## Pd1 Ti2 V1 in P4₂/mmc
r2SCAN meta-GGA results
largest spin moment within a sphere: 1.34 μB

## S1 Ti1 in P-6m2
r2SCAN meta-GGA results
interband ε2 (3 eV): 10
interband ε2 (5 eV): 8.5

## CoNi15Zn4 in P4/mmm
r2SCAN meta-GGA results
magnetic moment: 0.50 μB per atom

## Mn1 Rh2 Se4 in Fd-3m
r2SCAN meta-GGA results
volume: 20.8 Å³ per atom

## C₂₆H₃₂N₈O₆S₂ in P-1
r²SCAN+rVV10 results
nearest neighbours (H–N): 1.01 Å
nearest neighbours (C–H): 1.08 Å
nearest neighbours (C–N): 1.33 Å
nearest neighbours (C–C): 1.38 Å
nearest neighbours (C–O): 1.43 Å
nearest neighbours (O–S): 1.44 Å

## NaIn2WF8 in C2/m
r²SCAN+U results
electrons per atom (filled shells, In 5s): 1.2
band centre from the valence band top (filled shells, In 5s): -3.54 eV
electrons per atom (filled shells, In 5p): 0.7
band centre from the valence band top (filled shells, In 5p): -4.75 eV
electrons per atom (filled shells, W 5d): 3.3
band centre from the valence band top (filled shells, W 5d): -5.38 eV

## Ca1 O3 Pt1 in Cmcm
r²SCAN shifted to the HSE06 gap results
onset of direct absorption at 1 per μm: 3.32 eV
theoretical onset above band gap: 0.23 eV
onset of direct absorption at 10 per μm: 3.98 eV
direct absorption at 589 nm: 0.00 per μm
efficiency of an ideal solar cell 0.5 μm thick by direct absorption: 2.0 %

## C2 Li1 Mn2 Na5 O14 P2 in Pm
r²SCAN+U results
electron effective mass: 0.59 electron masses